{"formula": "InGa3Se4", "sg": "Pm-3m", "xc": "DFT-HSE06", "compression modulus [GPa]": 64}